## Pd4CuIn3 (P4/mmm)
HSE06 results
remark: doubtful: it includes the strain energy of another functional's geometry
formation energy per atom: -0.62 eV/atom

## Rb2LiIrCl6 (I4/m)
HSE06 results
formation energy per atom: -1.51 eV/atom